First-principles data

InGaO<sub>3</sub> (indium gallium oxide) (space group R-3, #148), (0001) slab, film thickness 4.7 Å by LDA => mean distance to the nearest neighbour 1.975 Å, distance between the film's outermost nuclei 3.024 Å, shortest distance between two atoms 1.971 Å
Hf2NbTi2C5 (space group Imm2), (010) surface, 6.7 Å film by r²SCAN (remark: doubtful) => density of states within about 0.2 eV of the Fermi level 0.190 states/eV per atom